Simulation summary

r2SCAN on r2SCAN+rVV10 geometries gives one He atom in amorphous SiO2 (OH/Si = 1/6, modeled as Si36O75H6) (remark: not checked against measurements; the glass is a bond-switching model) a solution energy E_sol at the lowest-energy site (gas-phase reference, negative = bound, median over 5 simulation cells) of 0.00 eV.

rev-vdW-DF2 on r2SCAN+rVV10 geometries predicts that one triplet O2 molecule in amorphous Si28B24N54C8H10 cell representing SiBCN with 8 at.% H (remark: not checked against measurements; the glass is a bond-switching model; the search can miss sites where the gas takes an electron or reacts; in some cells counted from a lower form of the glass, or another electronic state may be lower, or a lower site may be missing) has a solution energy E_sol at the lowest-energy site (gas-phase reference, negative = bound, median over 5 simulation cells) of -0.34 eV.

r2SCAN+rVV10 gives one H2O molecule in a-Si:H supercell of composition H12Si108 (hydrogen atomic fraction 10%) (remark: not checked against measurements; a learned potential made the glass; for the intact gas, which may also react with the glass) a solution energy E_sol at the lowest-energy site (gas-phase reference, negative = bound, median over 5 simulation cells) of -0.50 eV and a ZPE-corrected solution energy at the most stable site (relative to the free gas, negative if bound, median of 5 cells) of -0.46 eV.

PBE0-D3(BJ) on r2SCAN+rVV10 geometries gives one N2 molecule in porous organosilicate glass (SiCOH) with two methyl groups to three Si (modelled as Si27C18O45H54) (remark: not checked against measurements; the glass is a bond-switching model) a solution energy E_sol at the lowest-energy site (gas-phase reference, negative = bound, median over 5 simulation cells) of -0.21 eV.

PBE0-D3(BJ) on r2SCAN+rVV10 geometries predicts that one CH4 molecule in a-SiO2 (remark: not checked against measurements; a learned potential made the glass) has a solution energy E_sol at the lowest-energy site (gas-phase reference, negative = bound, median over 5 simulation cells) of -0.34 eV.

r2SCAN on r2SCAN+rVV10 geometries predicts that one CH4 molecule in hydrogenated a-C containing 36 atom % H (C96H54 supercell) (remark: not checked against measurements; the glass is a bond-switching model) has a solution energy E_sol at the lowest-energy site (gas-phase reference, negative = bound, median over 5 simulation cells) of 0.00 eV.

r2SCAN+rVV10 predicts that one Ne atom in hydrogenated amorphous silicon carbonitride (a-SiCN:H, 39 at.% H, Si36N22C28H54 cell) (remark: not checked against measurements; the glass is a bond-switching model) has a solution energy E_sol at the lowest-energy site (gas-phase reference, negative = bound, median over 5 simulation cells) of -0.13 eV and a ZPE-corrected solution energy at the most stable site (relative to the free gas, negative if bound, median of 5 cells) of -0.12 eV.

r2SCAN on r2SCAN+rVV10 geometries gives one NO molecule in hydrogenated amorphous silicon carbide (SiC:H) with 42% H (modelled as Si40C44H60) (remark: not checked against measurements; the glass is a bond-switching model; the search can miss sites where the gas takes an electron or reacts) a solution energy E_sol at the lowest-energy site (gas-phase reference, negative = bound, median over 5 simulation cells) of 0.02 eV.